- ordered Cd0.25Mg0.25Zn0.5Se [No. 111]: vdW-DF mh* (harmonic average over directions) 0.309 m₀